DFT-PBEsol run on Fe5 Pt2 Rh1 [I4/mmm], +1% biaxial strain in the (001) plane finished: V/N = 12.8 Å3/atom
DFT-HSE06 run on Ag2 La1 Zn1 [C2/c] finished: calculated bandgap energy = 0.00 eV
DFT-PBEsol run on Mg1 Pb3 Se3 Te1 [Pmm2] finished: median optical excitation energy = 2.442 eV
PET-OMat-S (machine-learned potential) run on CuNi2InSb [P3m1] finished: formation enthalpy = -0.11 eV atom⁻¹
vdW-DF-C09 run on Rh1 Sn2 [Fm3̄m] finished: calculated bandgap energy = 0.00 eV [experiment: Rh1 Sn2 (C16, I4/mcm): band gap = 0 eV (a metal, no gap)]
DFT (LDA) run on MgZr3Ir2NiIn2 [Amm2] finished: V/N = 17.5 Å3/atom
DFT-r2SCAN run on Al1 Nb1 O4 [P2₁2₁2], -1% biaxial strain in the (100) plane finished: calculated E_g^dir = 3.025 eV
DFT-PBEsol run on Al1 Ga4 N6 P1 [R3] finished: calculated E_g^dir = 1.728 eV
DFT-PBEsol run on La2SnN2Se2 [I4/mmm] finished: lowest zone-center optical phonon frequency (negative if imaginary) = 68.63 1/cm
DFT-PBEsol run on Ca2AlTaO6 [Fm-3m] (remark: doubtful) finished: hole effective mass (harmonic mean over directions) = 1.116 m₀
DFT-PBEsol run on Al2 As1 Ga4 Sb5 [C2], -1% biaxial strain in the (001) plane finished: electron effective mass = 0.04 m₀
BLYP run on Cd1 Se4 Zn3 [P4̄m2] finished: elastic constant C33 = 72.72 GPa, elastic constant C44 = 24.83 GPa, ν_VRH = 0.333, polycrystalline longitudinal sound velocity = 4.012 km s⁻¹, transverse wave speed c_T in a polycrystalline solid = 2.006 km s⁻¹, Debye temperature (elastic) = 226.4 K